Computed values

At the LAK on r2SCAN geometries level, an O atom (bonded to 3 In and 1 Zn at 1.99 to 2.36 Å) in amorphous InGaZnO4 (cooled at 3 K/ps) (defect-free, quenched sample 3) (remark: such values missed their lab check; a learned potential made the glass) shows a ¹⁷O C_Q of 3.01 MHz.